{"formula": "Ni2S3", "sg": "R-3", "xc": "HSE06", "remark": "doubtful: it includes the strain energy of another functional's geometry", "enthalpy of formation [eV/atom]": -0.27}
{"formula": "Zr4Ti3Mn5V4", "sg": "I4mm", "xc": "PBEsol", "average volume per atom [Å^3/atom]": 14.6}